Formula & Space group & Case & Functional & Result \\
\hline
Hf5MoSi4 & P4/m & - & PET-OMat-S (machine-learned potential) & stiffness matrix element C44 124.2 GPa; Poisson's ratio (Voigt–Reuss–Hill average) 0.224; longitudinal wave speed c_L in a polycrystal 5.338 km s⁻¹; speed of sound (shear waves, polycrystal) 3.184 km s⁻¹; θ_D from elastic constants 404.9 K \\
lacunar spinel GaTi₄S₈ & - & (0 0 1) face, film thickness 4.9 Å & r2SCAN meta-GGA & mean nearest-neighbour (NN) spacing 2.324 angstrom; distance between the top and bottom atomic planes of the slab 2.756 angstrom; minimum interatomic distance 2.318 angstrom \\